First-principles data

| Formula | Symmetry | System | Theory | Remark | Result |
|---|---|---|---|---|---|
| AgAu2Sb | R-3m | at 4.5 GPa | r²SCAN | - | average DOS within approximately ±0.2 eV of the Fermi level 0.368 states/eV per atom |
| SnZnS$_2$ | Pm, monoclinic | - | rVV10 | - | ΔE$_f$ -0.61 eV per atom |
| GeSi$_3$O$_8$ | Cmmm, orthorhombic | - | PBEsol | - | calculated direct band gap 3.851 eV |
| cubic KCaWNbO6 | F-43m | P = 7.5 GPa | r²SCAN | - | average DOS within approximately ±0.2 eV of the Fermi level 0.224 states/eV per atom |
| GeInSbSe$_4$ | R3m, rhombohedral | - | vdW-DF-C09 | - | average DOS within approximately ±0.2 eV of the Fermi level 0.372 states/eV per atom |
| AsSb$_3$ | Cm, monoclinic | - | LDA | doubtful | average DOS within approximately ±0.2 eV of the Fermi level 0.143 states/eV per atom |
| Co2NiSi6 | Immm | +1% uniaxial strain along [001] | PBEsol | - | average volume per atom 12.6 Å3/atom |
| PdCu$_5$ | C2/m, monoclinic | +1.6% equibiaxial strain in (010), other strain components zero | PBE | - | calculated bandgap energy 0.00 eV |